Computed values

Cl2Zn (R-3m) | optB88-vdW | calculated minimum vertical band gap: 4.341 eV
W2CrMoO12 (Imm2), at 4 GPa | PET-MAD-S 1.6 (machine-learned potential) | average volume per atom: 13.2 Å^3/atom
NbO8Zr3 (P4/mmm), at p = 4.5 GPa | DFT (PBE) (remark: doubtful) | mean density of states in a window of roughly ±0.4 eV centred on E_F: 0.271 states/eV per atom
Cd4HgS5 (R3m) | PET-OMat-S (machine-learned potential) | G_Hill: 17.75 GPa | aggregate Young's modulus Y (VRH): 47.87 GPa | stiffness matrix element C11: 82.22 GPa | stiffness matrix element C12: 40.60 GPa | stiffness matrix element C13: 35.21 GPa | stiffness matrix element C33: 86.78 GPa
Mg2ScTa (Pmm2) | PET-OMat-S (machine-learned potential) | bulk modulus K: 70 GPa
NbGeO4 (Cmmm) | DFT-LDA (remark: doubtful: it includes the strain energy of another functional's geometry) | enthalpy of formation: -2.47 eV per atom
Pt2S6Sn (P-3m1) | PET-OMat-S+D3(BJ) (machine-learned potential) | enthalpy of formation: -0.50 eV per atom
Ni3PbS2Sn (R-3m), +2% (0001) biaxial strain | r2SCAN meta-GGA | calculated band gap: 0.00 eV
S7SeSn4 (R3m) | DFT (PBE) (remark: doubtful) | harmonic mean of the directional hole effective masses: 0.996 m_0
Li2NbO6V (R3) | PBE+U | harmonic mean of the directional hole effective masses: 2.473 m_0
C2Mn6SiSn (P4/mmm), using the Mn6GaSnC2 cell parameters | DFT-LDA | mean density of states in a window of roughly ±0.2 eV centred on E_F: 0.730 states/eV per atom | spin polarisation of the electronic states near the Fermi level: -33.69 % | largest local spin magnetic moment μ_spin: 0.945 μ_B
Cd3MgSe2Te2 (P3m1) | AM05 | harmonic mean of the directional hole effective masses: 0.246 m_0